DFT results

K2NiVS4 (Fddd, #70)
functional: r²SCAN+rVV10
K root mean square displacement (1D RMSD) at 0 K: 0.068 Å
Ni root mean square displacement (1D RMSD) at 0 K: 0.051 Å
V root mean square displacement (1D RMSD) at 0 K: 0.044 Å
S root mean square displacement (1D RMSD) at 0 K: 0.059 Å